Computed values

Formula  System  Functional  Remark  Result
clean W(110)  trimethylaluminium adsorbed on a full inhibitor layer of butanethiol (bound by BuSH → C4H9* + S* + ½ H2; 2.7 per nm²), 1.48 nm² cell  transition-state theory on optB88-vdW//r2SCAN+rVV10  not checked against measurements; with estimated vibrations  Arrhenius desorption activation energy of the intact molecule at 250 °C 1.03 eV; log10 of the first-order rate constant for molecular desorption in s⁻¹ at 150 °C 6.9; log10 of the first-order rate constant for molecular desorption in s⁻¹ at 250 °C 9.3; log10 of the first-order rate constant for molecular desorption in s⁻¹ at 350 °C 10.9
dried amorphous SiO2, with strained, exposed Si and 1.4 free OH per nm²  HfCl4 adsorbed on a full inhibitor layer of aniline (bound by aniline → C6H6N* + H*; 1.4 per nm²), 1.45 nm² cell  transition-state theory on rev-vdW-DF2//r2SCAN+rVV10  not checked against measurements; one patch of a glass that a learned potential made; the slab has a lower form; with estimated vibrations  Arrhenius desorption activation energy of the intact molecule at 250 °C 0.90 eV; log10 of the first-order rate constant for molecular desorption in s⁻¹ at 150 °C 7.3; log10 of the first-order rate constant for molecular desorption in s⁻¹ at 250 °C 9.3; log10 of the first-order rate constant for molecular desorption in s⁻¹ at 350 °C 10.7
clean Ru(0001)  AlCl3 adsorbed on a full inhibitor layer of (dimethylamino)trimethylsilane (bound by SiMe3(NMe2) → SiC5H14N* + ½ H2; 1.9 per nm²), less one molecule per cell,, 1.57 nm² cell  transition-state theory on rev-vdW-DF2//r2SCAN+rVV10  not checked against measurements; with estimated vibrations  Arrhenius desorption activation energy of the intact molecule at 250 °C 2.54 eV; log10 of the first-order rate constant for molecular desorption in s⁻¹ at 150 °C -13.2; log10 of the first-order rate constant for molecular desorption in s⁻¹ at 250 °C -7.4; log10 of the first-order rate constant for molecular desorption in s⁻¹ at 350 °C -3.5
amorphous Al2O3 with 7.2 OH per 100 Å² of surface  pyridine adsorbed, 1.11 nm² cell  transition-state theory on ωB97M-V//r2SCAN+rVV10  not checked against measurements; includes a surface proton's move; one patch of a glass that a learned potential made; the slab has a lower form  Arrhenius desorption activation energy of the intact molecule at 250 °C 1.35 eV; log10 of the first-order rate constant for molecular desorption in s⁻¹ at 150 °C 1.0; log10 of the first-order rate constant for molecular desorption in s⁻¹ at 250 °C 4.1; log10 of the first-order rate constant for molecular desorption in s⁻¹ at 350 °C 6.2; log10 of the first-order rate constant for molecular desorption in s⁻¹ at 450 °C 7.6
amorphous Si3N4 surface with 4.3 NH2 nm⁻² and 4.3 NH nm⁻²  Mo(CO)6 adsorbed on a full inhibitor layer of butanoic acid (bound by nPrCOOH + NH2* → C4H7O2* + NH3; 4.3 per nm²), less one molecule per cell,, 1.16 nm² cell  transition-state theory on ωB97M-V//r2SCAN+rVV10  not checked against measurements; one patch of a glass that a learned potential made; the slab has a lower form; with estimated vibrations  Arrhenius desorption activation energy of the intact molecule at 250 °C 0.58 eV; log10 of the first-order rate constant for molecular desorption in s⁻¹ at 150 °C 9.5; log10 of the first-order rate constant for molecular desorption in s⁻¹ at 250 °C 10.9; log10 of the first-order rate constant for molecular desorption in s⁻¹ at 350 °C 11.8
bare TiN(100)  tricarbonyl(trimethylenemethane)ruthenium adsorbed on a full inhibitor layer of HCOOH (bound by HCOOH → CHO2* + ½ H2; 5.6 per nm²), less one molecule per cell,, 1.78 nm² cell  transition-state theory on r2SCAN+rVV10  not checked against measurements; with estimated vibrations  Arrhenius desorption activation energy of the intact molecule at 250 °C 1.05 eV; log10 of the desorption prefactor of the molecularly adsorbed species in s⁻¹ at 250 °C 19.3; log10 of the first-order rate constant for molecular desorption in s⁻¹ at 150 °C 6.9; log10 of the first-order rate constant for molecular desorption in s⁻¹ at 250 °C 9.3; log10 of the first-order rate constant for molecular desorption in s⁻¹ at 350 °C 10.9
clean Mo(110)  trimethoxy(propyl)silane adsorbed, 1.12 nm² cell  transition-state theory on r2SCAN+rVV10  the adsorbed molecule has a nearly broken bond  Arrhenius desorption activation energy of the intact molecule at 250 °C 1.98 eV; log10 of the desorption prefactor of the molecularly adsorbed species in s⁻¹ at 250 °C 21.5; log10 of the first-order rate constant for molecular desorption in s⁻¹ at 150 °C -2.1; log10 of the first-order rate constant for molecular desorption in s⁻¹ at 250 °C 2.4; log10 of the first-order rate constant for molecular desorption in s⁻¹ at 350 °C 5.5; log10 of the first-order rate constant for molecular desorption in s⁻¹ at 450 °C 7.6
amorphous HfO2 with 6.7 OH per 100 Å² of surface  BCl3 adsorbed, 1.19 nm² cell  transition-state theory on ωB97M-V//r2SCAN+rVV10  not checked against measurements; includes a surface proton's move; one patch of a glass that a learned potential made  Arrhenius desorption activation energy of the intact molecule at 250 °C 2.16 eV; log10 of the first-order rate constant for molecular desorption in s⁻¹ at 150 °C -8.4; log10 of the first-order rate constant for molecular desorption in s⁻¹ at 250 °C -3.5; log10 of the first-order rate constant for molecular desorption in s⁻¹ at 350 °C -0.2; log10 of the first-order rate constant for molecular desorption in s⁻¹ at 450 °C 2.2